Formula, Space group, Case, Theory, Result
Zn4SeS3, P-43m, "B_Se, an ordered alloy", r²SCAN, "net atomic charge of B from Bader analysis, defect charge state +5 1.75 e; net atomic charge of B from Bader analysis, defect charge state +3 0.93 e; net atomic charge of B from Bader analysis, defect charge state 0 -0.44 e; net atomic charge of B from Bader analysis, defect charge state -2 -0.70 e"
InAl3As4, P-43m, "B_i, an ordered alloy", r²SCAN, "net atomic charge of B from Bader analysis, defect charge state +3 0.23 e; net atomic charge of B from Bader analysis, defect charge state +1 -0.55 e; net atomic charge of B from Bader analysis, defect charge state 0 -0.70 e; net atomic charge of B from Bader analysis, defect charge state -1 -0.83 e"